CdMnSSe (Pmm2) | SevenNet-l3i5 (machine-learned potential) (remark: without LO-TO splitting) | highest zone-center phonon frequency: 250 cm-1